1. AsPO2F6 (P-1), at 2 GPa: rVV10 (remark: without LO-TO splitting) highest optical phonon frequency at Γ 1126 cm-1
2. Mg3La (I4/mmm): DFT-HSE06 theoretical band gap Eg 0.0 eV [observed: Mg3La (Fm-3m): band gap 0 eV (a metal, no gap)]